First-principles data

formula, space group, case, method, remark, substitutional energy [eV]
rocksalt indium phosphide, #225, "nitrogen-on-phosphorus substitution, substituted fraction x = 1/16", r2SCAN, doubtful, 1.20
IrGa₄Al, #140, "tin-on-gallium substitution, substituted fraction x = 1/16", SevenNet-l3i5 (machine-learned potential), -, 0.42